According to r²SCAN with HSE06 band edges, Bi3Zr on amorphous ZrO2 (remark: a learned potential made the glass; doubtful) has a p-type Schottky barrier of 4.008 eV.
According to r²SCAN with HSE06 band edges, crystalline Nb3Ni on amorphous ZrO2 with 7 O/nm² between them (remark: a learned potential made the glass; doubtful) has a p-type Schottky barrier of 4.101 eV.
At the r²SCAN with HSE06 band edges level, a largely disordered Mg/amorphous HfSiO₄ stack, with 7 O/nm² at the interface (remark: a learned potential made the glass; doubtful) shows a p-type Schottky barrier of 4.897 eV.
At the r²SCAN with HSE06 band edges level, a Tc₃Pt/amorphous HfSiO₄ stack (remark: a learned potential made the glass; doubtful) shows a p-type Schottky barrier of 4.187 eV.
At the r²SCAN with HSE06 band edges level, a crystalline Cd₃Pd/amorphous HfO₂ stack (remark: a learned potential made the glass; doubtful) shows a p-type Schottky barrier of 3.997 eV.
According to r²SCAN with HSE06 band edges, a crystalline HfTa/amorphous HfO₂ stack, with 2 O/nm² at the interface (remark: a learned potential made the glass; doubtful) has a p-type Schottky barrier of 4.302 eV.
At the r²SCAN with HSE06 band edges level, a crystalline PdTa/amorphous HfO₂ stack, with 7 O/nm² at the interface (remark: a learned potential made the glass; doubtful) shows a p-type Schottky barrier of 3.477 eV.
According to r²SCAN with hybrid band edges, amorphous Dy0.6In0.4O1.5 on 4H-SiC (remark: a learned potential made the glass; 4f levels left out) has a hole barrier height of 1.953 eV.
According to r²SCAN with hybrid band edges, the GaN/amorphous Ho₀.₆Al₀.₄O₁.₅ interface (remark: a learned potential made the glass; 4f levels left out) has a hole barrier height of 1.167 eV.
At the r²SCAN with HSE06 band edges level, a crystalline OsRh/amorphous HfSiO₄ stack, with 7 O/nm² at the interface (remark: a learned potential made the glass; doubtful) shows a p-type Schottky barrier of 2.609 eV.
At the r²SCAN with HSE06 band edges level, a crystalline HfTi/amorphous HfO₂ stack, with 7 O/nm² at the interface (remark: a learned potential made the glass; doubtful) shows a p-type Schottky barrier of 4.429 eV.
According to r²SCAN+rVV10 with HSE06 band edges, Fm3̄m Cu(100) on top of I4mm Pb₂ZrTiO₆(110) [perovskite (100)] (remark: this method failed a lab check: a barrier's change between two metals on one substrate) has a p-type Schottky barrier of 2.78 eV.